Simulation summary

Crystal, Method, Energy above the binaries [meV per atom]
"10 µm of 2H-SiC, doped to 2e16 cm⁻³", GGA-PBEsol, 0.6
2e15 cm-3 doped 3C-BP of thickness 12 µm, GGA-PBEsol, 0.0
21 µm thick 3C-C layer with a doping concentration of 2 × 10¹⁵ cm⁻³, GGA-PBEsol, 0.0